At the PBEsol ΔSCF on r²SCAN+rVV10 geometries level, a surface Ru atom (bonded to 6 Al and 4 Ru, and to N of the adsorbate; 0.2 Å above the adsorbate-free surface's top heavy atom) beside reacted SiMe3(NHSiMe3) (split into C5H16NSi2 (on Ru) and CH3 (on Ru)) on clean (110)-oriented RuAl surface (coverage 1.00 per nm²) (remark: its lab check passed, but had no case like this; other products may be lower) shows a core-level Ru 3d5/2 binding-energy shift (relative to the substrate's own line) of 0.22 eV.